First-principles data

compound, symmetry, case, method, remark, result
ZnGeC, P1, -, r2SCAN meta-GGA, the magnetic order is undecided, maximum local magnetic moment 0.22 Bohr magnetons; magnetization 0.01 T; Fermi-level spin polarization magnitude 0.00 %
monoclinic Al2 Mn1 S5 V1, Pm, -, r2SCAN meta-GGA, -, compression modulus 32 GPa
MnCo2As, I-4, (100) surface, r2SCAN meta-GGA, perhaps lowered by a distortion, surface energy 0.95 J/m²
orthorhombic Mo1 Nb2 O6, Pna2_1, -, r2SCAN meta-GGA, -, D_calc 5.96 g/cc; E_hull (compound itself excluded from the hull) 24 meV/atom; atomisation energy per atom 6.52 eV per atom
rhombohedral Cu1 Nd1 O3, R-3c, -, r2SCAN+U, -, G-modulus 89 GPa; elastic modulus 229 GPa
monoclinic Co1 N4 Ta1 Zn3, P2_1/c, -, r2SCAN meta-GGA, -, E_f -0.39 eV per atom
monoclinic Cu1 F7 Sr1 Zn1, P2_1/c, -, HSE06 hybrid DFT, -, computed min. direct gap 3.76 eV; D_calc 4.48 g/cc
monoclinic Al5 Be2 Ga1 N10 Si2, P2_1, -, r2SCAN meta-GGA, -, D_calc 3.60 g/cc; atomisation energy per atom 5.68 eV per atom